DFT results

According to PBE+D3(BJ), the (0001) surface plane of alpha-Ga2O3 (4.5 Å film) has a γ_surf of 1.52 J/m2.